Calculated properties

We ran PBEsol on rescaled r2SCAN geometries on the bound H–vacancy pair, with the vacancy on the Ta site, in hexagonal TaSi2 (tantalum disilicide) (space group P6222) (remark: not checked against measurements) and found that its common logarithm of the vacancy content per matrix atom that puts half of the H in H–vacancy complexes at 100 °C is -8.2, its common logarithm of the vacancy content per matrix atom that puts half of the H in H–vacancy complexes at 400 °C is -4.9 and its common logarithm of the vacancy content per matrix atom that puts half of the H in H–vacancy complexes at 800 °C is -3.4.